Computed values

La2Rh4PtSb3 (P-4m2) by DFT-r2SCAN -> density of states at the Fermi energy including spin-orbit interaction 0.54 per eV per atom
CuAlBr3Cl (P1) by r2SCAN+rVV10 shifted to the HSE06 gap -> photon energy at which the direct absorption coefficient reaches 1 μm⁻¹ 4.42 eV, computed absorption threshold measured from the band-gap energy 0.14 eV, photon energy at which the direct absorption coefficient reaches 10 μm⁻¹ 5.60 eV, coefficient of direct absorption for 589 nm light 0.00 per μm, ideal solar cell efficiency η (thickness L = 0.5 μm, direct absorption) 0.0 %